Calculated properties

[DD-r²SCAN] 4H-SiC (space group P63mc), Ti on Si's site next to a vacancy of Si, on the hexagonal site of Si and the quasi-cubic site of Si, net spin 2 μB at charge -2 and 1 μB at charge -3 (remark: such values missed their lab check): Eem for electron capture at q = -2 (vertical, if radiative) = 0.30 eV, vertical absorption energy for exciting an electron from the defect at charge -3 to the conduction band = 1.12 eV, vertical emission energy for radiative hole capture at charge state -3 = 2.38 eV, vertical excitation energy from the VBM to the defect level, initial charge state -2 = 3.20 eV
[HSE06 on r²SCAN+rVV10 geometries] a parallel bilayer of MgI2 in AbC BcA stacking, sites lettered from the bottom, anions in capitals (remark: not checked against measurements): calculated band gap = 4.40 eV
[r²SCAN on r²SCAN+rVV10 geometries] (101) surface of α-cristobalite SiO2 with a single-silanol density of 4.9 nm⁻², C atom (bonded to 3 H and C; one of 9 alike) of intact adsorbed Ga(tBu)3, at a coverage of 0.61/nm²: ground-state partial charge on C from Bader analysis = -0.01 e, QTAIM charge of C in the presence of the core hole, including the hole's charge = -1.11 e, number of electrons gained by the adsorbate on core-hole formation from Bader analysis, which overestimates the charge transfer = 0.06, highest minus lowest initial-state C 1s core-level shift (CLS) among like atoms = 0.58 eV
[rev-vdW-DF2] Al(CH3)3 on the Al-terminated (110) surface of γ-TiAl bearing 6.6 I atoms per nm², cell cross-section 1.37 nm^2 (remark: this method missed its lab check on clean surfaces; the surface itself rearranges; an adsorbed state may be short-lived; may include a further rebuilding of the surface; it binds differently on the clean surface): ΔE_ads relative to the clean surface (positive = weaker adsorption) = 0.45 eV
[RPBE//rev-vdW-DF2] Zn(C2H5)2 adsorbed on Mo(110) precovered with 2.3 acac per nm², 1.75 nm² cell, acac: acetylacetonate (remark: the same calculation in rev-vdW-DF2 missed its lab check on clean surfaces; it may split as it lands; the layer has a lower arrangement that the search missed): binding energy to the surface (negative if bound) = 0.77 eV
[PBEsol on r²SCAN geometries] Si on W's site in amorphous Ta40W35Si25, mean over sites (remark: not checked against measurements; a learned potential made the glass; only 2 sites gave a value): substitutional energy with respect to bulk silicon and bulk tungsten = -0.38 eV
[RPBE at r²SCAN's lattice] sphalerite-type CdTe, H_{i}–In_{Cd} pair, charge 0, C3v symmetry, local vibrational mode: the highest of 3, mainly a stretch of In-H: harmonic mode frequency ω (64-site supercell, Brillouin zone sampled at one point) = 1538 cm^-1
[r²SCAN] amorphous In-Ga-Zn oxide (In:Ga:Zn = 1:2:1), Ga atom (bonded to 4 O; 3.81 Å from the defect) at an O vacancy holding one H (charge -1; as H on metal; the missing O was bonded to 2 In, 1 Ga and 1 Zn; nearest metals Zn at 1.9 Å, In at 2.3 Å, In at 2.3 Å, Ga at 2.5 Å and In at 3.4 Å) (remark: such values missed their lab check; a learned potential made the glass; it may ionize in a larger cell; metals trap two of the electrons, and in HSE06 such forms are almost never as stable as charge +1): ⁷¹Ga QCC (C_Q) = 12.7 MHz, ηQ = 0.75
[HISS] oxygen-vacancy–fluorine complex near the interface of an amorphous Al2O3 film on amorphous SiO2, 0.5 Å into the a-SiO2 from interface 1 (remark: one site in one model; shallow levels aren't counted; includes a wider rearrangement of the stack): q(EF = E_VBM), a-Al2O3 = 1 e, q at EF = E_CBM of amorphous Al2O3 = -1 e
[LAK on r²SCAN geometries] amorphous mixed oxide of indium, gallium and zinc in the atomic proportions 1:4:1, H atom (neighbours Ga at 1.56 Å (which has 4 O); nearest O at 2.58 and 2.62 Å) at interstitial H (charge -1; as H on metal; nearest metals Ga at 1.6 Å, Zn at 2.7 Å, Ga at 3.1 Å, Ga at 3.2 Å and Zn at 3.3 Å) (remark: such values missed their lab check, which had only other elements; a learned potential made the glass; usually not the lowest form at this charge): electric quadrupole coupling constant C_Q of the ²H nucleus = 0.077 MHz, ηQ = 0.03
[r²SCAN] C on O's site in a stack of amorphous HfO2 between Ru(0001) electrodes, 9.2 Å from the electrode's outer plane at interface 1, in the amorphous HfO2, at a site bonded to 3 Hf, 10.5×10¹³ per cm² (remark: one site in one model; another charge is nearly as low): defect charge state q at the Fermi level of the electrode = 2 e, Bader charge transfer from defect to electrode, in electrons gained by the electrode = 0.73, Bader charge of the C atom = 0.04 e, nearest-neighbour distance of the C atom (C–O) = 1.290 angstrom
[r²SCAN+rVV10] rhombohedral Bi2Te3 (space group R-3m), P on Bi's site: distance between P and its nearest neighbor Te in the 0 charge state = 2.59 angstrom, P displacement from the ideal lattice site, charge state 0 = 0.29 angstrom